Simulation summary

Crystal, System, Functional, ²⁷Al quadrupolar coupling constant [MHz], net spin within the atom's Voronoi cell [electrons]
θ-Al₂O₃, "oxygen divacancy, charge -1, spin 1/2, on the O site with 3 Al at a mean 1.83 Å and the O site with 3 Al at a mean 1.79 Å, about C1 symmetry, nucleus: Al with 3 O at 1.81 to 1.91 Å, 2.93 Å from the atom with the most spin", PBEsol on HSE06 geometries, -10.4, 0.134